First-principles data

Compound	Space group	Case	Theory	Remark	Formation energy [eV]
ordered Ga₀.₅Al₀.₅P	R3m, rhombohedral	neutral Ga-on-Al antisite (Ga_Al) (site 1 of 2), 32-atom supercell under -2.4% (0001) biaxial strain ({111} of the parent cubic lattice), pure-element chemical potentials	DFT (PBE)	doubtful: it includes the strain energy of another functional's geometry	0.49
Sn₂TiHfS₈	P3m1, trigonal	neutral S-on-Sn antisite (S_Sn) (site 2 of 2), pure-element reservoirs, 36-atom supercell	PET-OMAD-S (machine-learned potential)	doubtful: it includes the strain energy of another functional's geometry	2.49
delta-WN	P-6m2	neutral W vacancy, 36-atom cell, W-rich	DFT (PBEsol)	-	-2.67
Mg4AlNbO8	I-4	neutral H interstitial, 28-atom cell, from the pure elements	DFT (PBEsol)	doubtful: it includes the strain energy of another functional's geometry	1.37
InTe	P63/mmc	neutral Te vacancy, 32-atom cell, Te-rich	DFT (LDA)	doubtful: it includes the strain energy of another functional's geometry	2.38
In6PAs5	Cm	neutral In-on-As antisite (site 4 of 5), 36-atom cell, from the pure elements	DFT (PBEsol)	doubtful	2.10
MgLi₇	P-6m2, hexagonal	neutral interstitial H (Hᵢ), 48-atom supercell, Mg-rich conditions	DFT (PBE)	doubtful: it includes the strain energy of another functional's geometry	-0.43
Al₂In₃P₃As₂	Cm, monoclinic	neutral In vacancy (V_In) (site 2 of 3), pure-element reservoirs, 30-atom supercell	PBEsol+D3(BJ)	doubtful: it includes the strain energy of another functional's geometry	2.99
AlGaScN₃	P3m1, trigonal	neutral N self-interstitial (Nᵢ), pure-element reservoirs, 36-atom supercell	PW91	doubtful: it includes the strain energy of another functional's geometry	2.30
ordered LaI₁.₅Br₁.₅	P3, trigonal	neutral Br-on-I antisite (Br_I), pure-element reservoirs, 24-atom supercell	SevenNet-0 (machine-learned potential)	-	-0.58
ordered In₀.₂Ga₀.₈Sb	Cm, monoclinic	neutral interstitial H (Hᵢ), pure-element reservoirs, 30-atom supercell	DFT (PBEsol)	-	1.19
chalcopyrite magnesium silicon arsenide	-	neutral Si-on-Mg antisite (Si_Mg), pure-element reservoirs, 32-atom supercell	BLYP	doubtful: it includes the strain energy of another functional's geometry	3.00
Al₄Ag₃	I4/mmm, tetragonal	neutral Al vacancy (V_Al) (next to 4 Ag and 8 Al), 35-atom supercell, Ag-rich conditions	DFT (PBEsol)	doubtful	0.76
Mo₂Nb₂Ge₃Si₅	Amm2, orthorhombic	neutral Si vacancy (V_Si) (next to 1 Ge, 3 Mo, 2 Nb and 4 Si), pure-element reservoirs, 36-atom supercell	optB88-vdW	doubtful: it includes the strain energy of another functional's geometry	2.50
SbNiO₃	R3, rhombohedral	neutral Sb-on-Ni antisite (Sb_Ni) (site 1 of 2), pure-element reservoirs, 40-atom supercell	DFT (PBE)	-	1.44
AlB₅N₆	R3, rhombohedral	neutral B vacancy (V_B) (site 1 of 3), pure-element reservoirs, 48-atom supercell	PET-OMat-S (machine-learned potential)	-	7.42
Ge₃Sn₂SiN₈	Pm, monoclinic	neutral Ge vacancy (V_Ge) (site 3 of 3), pure-element reservoirs, 28-atom supercell	DFT (PBE)	doubtful: it includes the strain energy of another functional's geometry	7.53
ordered WSe₁.₅Te₀.₅	Cm, monoclinic	neutral W-on-Te antisite (W_Te), pure-element reservoirs, 24-atom supercell	DFT (LDA)	doubtful: it includes the strain energy of another functional's geometry	5.03
zinc germanium dinitride	R3m, rhombohedral	neutral interstitial O (Oᵢ), -0.8% biaxial strain in the (0001) plane of the ordered structure, 28-atom supercell, referenced to the pure elements	DFT (PBEsol)	-	1.08
In₅CuO₈	F-43m, cubic	neutral O vacancy (V_O) (next to 4 In), pure-element reservoirs, 28-atom supercell	RPBE	-	3.52
LiB₄Ge	Pmmm, orthorhombic	neutral B vacancy (V_B) (site 1 of 2), pure-element reservoirs, 24-atom supercell	PET-MAD-S 1.6 (machine-learned potential)	-	2.01
ullmannite-type NiSbSe	-	neutral Sb vacancy (V_Sb), pure-element reservoirs, 24-atom supercell	DFT (PBEsol)	-	1.83
Mg₂H₂O₃	P-3m1, trigonal	neutral H vacancy (V_H), pure-element reservoirs, 28-atom supercell	r2SCAN+D3(BJ)	-	2.79
InSc₂YN₄	I-4m2, tetragonal	neutral Sc vacancy (V_Sc) (site 2 of 2), pure-element reservoirs, 32-atom supercell	PET-OMat-S+D3(BJ) (machine-learned potential)	-	9.05